DFT-r2SCAN gives a (10-11)-oriented Ag4Al surface (space group R-3m, #166) (5.0 Å thick film) an average distance from each atom to its closest neighbor of 2.701 Å, a vertical distance between the film's topmost and bottommost nuclei of 4.003 Å and a shortest interatomic distance of 2.625 Å.
PBE+D3(BJ) gives a sheet of ZrSeTe (space group R3m) (1 layer) an average distance from each atom to its closest neighbor of 2.770 Å, a thickness excluding van der Waals radii of 3.552 Å and a lattice constant a of 3.767 Å.
DFT-PBE predicts that the (001) surface of RhGe (space group Pnma) (13.0 Å film) has an average distance from each atom to its closest neighbor of 2.473 Å, a vertical distance between the film's topmost and bottommost nuclei of 11.72 Å and a shortest interatomic distance of 2.452 Å.
DFT-PBE predicts that a (110)-oriented Na2HgO2 surface (space group I4/mmm, #139) (7.4 Å thick film) has an average distance from each atom to its closest neighbor of 2.129 Å, a vertical distance between the film's topmost and bottommost nuclei of 5.089 Å and a shortest interatomic distance of 1.987 Å.
DFT-PBEsol predicts that a (001)-oriented MnP-type NiSi surface (space group Pnma, #62) (11.0 Å thick film) has an average distance from each atom to its closest neighbor of 2.258 Å, a vertical distance between the film's topmost and bottommost nuclei of 9.550 Å and a shortest interatomic distance of 2.222 Å.
PBE+D3(BJ) gives a 2D sheet of tetragonal SnO (3 ML) an average distance from each atom to its closest neighbor of 2.245 Å, a thickness excluding van der Waals radii of 11.95 Å and a mean interlayer spacing ⟨d⟩ of 4.797 Å.
DFT-PBE predicts that a (11-20)-oriented ZnSnAs2 surface (space group P3m1, #156) (8.4 Å thick film) has an average distance from each atom to its closest neighbor of 2.515 Å, a vertical distance between the film's topmost and bottommost nuclei of 6.840 Å and a shortest interatomic distance of 2.427 Å.
PBE+D3(BJ) gives a sheet of vulcanite (CuTe) (space group Pmmn) (3 layers) an average distance from each atom to its closest neighbor of 2.591 Å, a thickness excluding van der Waals radii of 17.63 Å and a mean interlayer spacing ⟨d⟩ of 6.854 Å.
DFT-PBE predicts that the (001) surface of PdAs2 (space group Pa-3) (6.1 Å film) has an average distance from each atom to its closest neighbor of 2.428 Å, a vertical distance between the film's topmost and bottommost nuclei of 4.144 Å and a shortest interatomic distance of 2.419 Å.
DFT-PBEsol gives a (101)-oriented InTe surface (space group I4/mcm, #140) (10.8 Å thick film) an average distance from each atom to its closest neighbor of 2.884 Å, a vertical distance between the film's topmost and bottommost nuclei of 9.001 Å and a shortest interatomic distance of 2.675 Å.
DFT (LDA) predicts that a (10-11)-oriented NiAl surface (space group P6/mmm, #191) (4.8 Å thick film) has an average distance from each atom to its closest neighbor of 2.333 Å, a vertical distance between the film's topmost and bottommost nuclei of 4.596 Å and a shortest interatomic distance of 2.307 Å.
DFT-r2SCAN gives a (001)-oriented C49-TiSi2 surface (7.1 Å thick film) an average distance from each atom to its closest neighbor of 2.451 Å, a vertical distance between the film's topmost and bottommost nuclei of 5.561 Å and a shortest interatomic distance of 2.353 Å.
DFT-PBEsol predicts that a slab model of the (100) surface of Pd2Au3 (thickness ≈ 8 Å, indexed as {211} in the underlying cubic cell, Co substituted for the outermost Pd) has an average distance from each atom to its closest neighbor of 2.639 Å, a thickness excluding van der Waals radii of 6.543 Å and a nearest-neighbour distance from a substitution site to the rest of the slab of 2.538 Å.
DFT-PBE gives the (10-10) surface of Ta2VC3 (space group P-3m1) (5.4 Å film) an average distance from each atom to its closest neighbor of 2.003 Å, a vertical distance between the film's topmost and bottommost nuclei of 4.177 Å and a shortest interatomic distance of 1.936 Å.
DFT-r2SCAN gives a (010)-oriented CdZnSSe surface (space group Pmc2_1, #26) (7.0 Å thick film) an average distance from each atom to its closest neighbor of 2.403 Å, a vertical distance between the film's topmost and bottommost nuclei of 5.037 Å and a shortest interatomic distance of 2.337 Å.
DFT-PBEsol gives the (11-20) surface of GaAlO3 (space group R3c) (7.3 Å film) an average distance from each atom to its closest neighbor of 1.848 Å, a vertical distance between the film's topmost and bottommost nuclei of 6.858 Å and a shortest interatomic distance of 1.758 Å.
DFT-PBEsol predicts that a (110)-oriented TiSnS4 surface (space group Imma, #74) (5.0 Å thick film) has an average distance from each atom to its closest neighbor of 2.345 Å, a vertical distance between the film's topmost and bottommost nuclei of 3.130 Å and a shortest interatomic distance of 2.271 Å.
DFT-PBE predicts that a (001)-oriented layered perovskite Sr2VO4 surface (6.4 Å thick film) has an average distance from each atom to its closest neighbor of 2.145 Å, a vertical distance between the film's topmost and bottommost nuclei of 3.973 Å and a shortest interatomic distance of 1.913 Å.
DFT-PBEsol gives the (110) surface of MgO (space group Fm-3m) (11.9 Å film) an average distance from each atom to its closest neighbor of 2.053 Å, a vertical distance between the film's topmost and bottommost nuclei of 10.35 Å and a shortest interatomic distance of 2.007 Å.
DFT-r2SCAN predicts that a (010)-oriented Ga3AsSb2 surface (space group Imm2, #44) (6.3 Å thick film) has an average distance from each atom to its closest neighbor of 2.535 Å, a vertical distance between the film's topmost and bottommost nuclei of 4.761 Å and a shortest interatomic distance of 2.469 Å.
DFT-PBEsol gives a (110)-oriented Pb2Sn4Se3Te3 surface (space group P2/m, #10) (7.6 Å thick film) an average distance from each atom to its closest neighbor of 2.828 Å, a vertical distance between the film's topmost and bottommost nuclei of 7.027 Å and a shortest interatomic distance of 2.711 Å.
DFT-PBE gives a (100)-oriented PtPdSi2 surface (space group Pmn2_1, #31) (7.1 Å thick film) an average distance from each atom to its closest neighbor of 2.395 Å, a vertical distance between the film's topmost and bottommost nuclei of 5.264 Å and a shortest interatomic distance of 2.358 Å.
PBE+D3(BJ) predicts that a sheet of TiS3 (space group P21/m) (1 layer) has an average distance from each atom to its closest neighbor of 2.247 Å, a thickness excluding van der Waals radii of 5.671 Å, a lattice constant a of 3.376 Å and a length of lattice vector b of 4.918 Å.
DFT-PBEsol predicts that a (0001)-oriented rhombohedral Sb surface (space group R-3m, #166) (18.4 Å thick film) has an average distance from each atom to its closest neighbor of 2.925 Å, a vertical distance between the film's topmost and bottommost nuclei of 16.32 Å and a shortest interatomic distance of 2.924 Å.
PBE+D3(BJ) predicts that a 2D sheet of HfTaSe2Te2 (space group Pm, #6) (2 ML) has an average distance from each atom to its closest neighbor of 2.683 Å, a thickness excluding van der Waals radii of 9.880 Å and a mean interlayer spacing ⟨d⟩ of 6.399 Å.
PBE+D3(BJ) gives a 2D sheet of CdI2-type SnSe2 (4 ML) an average distance from each atom to its closest neighbor of 2.728 Å, a thickness excluding van der Waals radii of 21.22 Å and a mean interlayer spacing ⟨d⟩ of 6.009 Å.
DFT-PBE gives a (11-20)-oriented wurtzite BeSe surface (space group P6_3mc, #186) (3.7 Å thick film) an average distance from each atom to its closest neighbor of 2.147 Å, a vertical distance between the film's topmost and bottommost nuclei of 2.019 Å and a shortest interatomic distance of 2.147 Å.
DFT-PBEsol gives a (010)-oriented In3GaAlP5 surface (space group Imm2, #44) (8.1 Å thick film) an average distance from each atom to its closest neighbor of 2.420 Å, a vertical distance between the film's topmost and bottommost nuclei of 6.628 Å and a shortest interatomic distance of 2.331 Å.
rev-vdW-DF2 gives a 2D sheet of GeSb2Te4 (space group R3m, #160) (1-layer) an average distance from each atom to its closest neighbor of 2.981 Å, a thickness excluding van der Waals radii of 11.14 Å and a lattice constant a of 4.236 Å.
DFT-PBEsol predicts that a (110)-oriented PtCuO2 surface (space group Pmna, #53) (6.6 Å thick film) has an average distance from each atom to its closest neighbor of 1.917 Å, a vertical distance between the film's topmost and bottommost nuclei of 4.851 Å and a shortest interatomic distance of 1.844 Å.
DFT-PBE gives the (10-10) surface of TaN (space group P-62m) (16.6 Å film) an average distance from each atom to its closest neighbor of 2.090 Å, a vertical distance between the film's topmost and bottommost nuclei of 14.72 Å and a shortest interatomic distance of 2.047 Å.
r²SCAN+rVV10 gives a sheet of PbZnO2 (space group P4mm) (1 layer) an average distance from each atom to its closest neighbor of 2.076 Å, a thickness excluding van der Waals radii of 1.619 Å and a lattice constant a of 3.917 Å.